Computed values

Calculations on a single ruthenium adatom on a bare GaAs(110) surface with rev-vdW-DF2 (remark: the same calculation in r2SCAN+rVV10 missed its lab check on barriers; the adatom is only metastable, as it can enter the surface; a lower site may have been missed; the adatom is metastable, as it's lower once it enters or rearranges the surface; it may sink or react before it hops; it lies within the top layers, so is no ordinary adatom; the saddle lies beneath the surface; assumes that the spin changes freely along the path; functionals disagree on its spin) yield a hopping diffusion barrier along the second easiest direction of 0.991 eV.
With r2SCAN+rVV10, we obtain for a single tin adatom on a bare GaN(10-10) surface (remark: this method missed its lab check on barriers; the program warned about an electronic state) a hopping diffusion barrier along the second easiest direction of 1.400 eV.
With rev-vdW-DF2, we obtain for a single sulfur adatom on a bare InP(110) surface (remark: the same calculation in r2SCAN+rVV10 missed its lab check on barriers; probably depends on the cell's size) a hopping diffusion barrier along the second easiest direction of 0.826 eV.